First-principles data

Task: estimate the rev-vdW-DF2 result for NH2NH(a) → NHNH(a) + H(a) on the Ir(211) facet (remark: not checked against measurements).
Answer: energy change of the surface reaction, each species adsorbed on its own -0.61 eV

Task: estimate the LAK + Boltzmann transport with a constant mean free path result for hexagonal Hf5CuSb3 (P6_3/mcm) (r2SCAN structure) (remark: not checked against measurements).
Answer: [ρ(B) − ρ(0)]/ρ(0) (orbital, B ⊥ J, mean of three axes, Bλ = 100 T nm) 3.0 %, [ρ(B) − ρ(0)]/ρ(0) (orbital, B ⊥ J, mean of three axes, Bλ = 1000 T nm) 57 %, longitudinal orbital MR (three-axis average, field × mean free path = 100 T nm) 1.5 % and longitudinal orbital MR (three-axis average, field × mean free path = 1000 T nm) 23 %